{"compound": "Cu", "space_group": "Fm-3m", "system": "Mg-F pair (Mg on Cu's site and F on Cu's site), 108-site supercell", "method": "r2SCAN", "remark": "not checked against measurements; only an order of magnitude, with no vibrational entropy", "log₁₀ Keq for the pairing reaction X + Y ⇌ XY at 100 °C (dilute limit, concentrations normalized per host atom)": 9.8, "log₁₀ Keq for the pairing reaction X + Y ⇌ XY at 400 °C (dilute limit, concentrations normalized per host atom)": 5.3}